orthorhombic NaHSe (space group Amm2, no. 38) | DFT (LDA) | average electron effective mass 0.34 m0
hexagonal TaTe2 (space group P63/mmc, no. 194), at the lattice parameters of VTe2 | r2SCAN+rVV10 | N(E) within ~0.2 eV of E_F 0.780 states/eV per atom
NbV2Si (space group Ama2) | MS-PBEl (remark: doubtful: it includes the strain energy of another functional's geometry) | enthalpy of formation -0.36 eV per atom
tetragonal ordered ZnS0.25Se0.5Te0.25 (space group P-4m2, no. 115) | Stillinger-Weber (force field) | bulk modulus 84 GPa